First-principles data

With LAK, we obtain for Se substituting for F in rutile MnF2 (space group P42/mnm) (1 in 16) a maximum local spin moment of 4.621 μB.